* Zr in the symmetric tilt Σ3(112)/[1-10] GB of fcc Cu, solute at the Cu site with the most free volume, 1 atom per 0.63 nm²: r²SCAN (remark: this method missed its lab check) E_seg vs. substitutional solute in bulk Cu (E_seg < 0: segregation favored) -0.45 eV